First-principles data

| Formula | Space group | System | Theory | Mean strain normal to the load axis [%] |
|---|---|---|---|---|
| Li2Mg4CoAu intermetallic | #166 | -2.4% uniaxial deformation along [0001] | PBEsol | 0.423 |